- rhombohedral Cs3Ag3Sb2 (space group R-3m, No. 166): PET-OMat-S (machine-learned potential) E_form -0.4 eV atom⁻¹
- orthorhombic ordered Na0.8K0.2I (space group Immm, No. 71): PBEsol volume per atom 35 Å^3/atom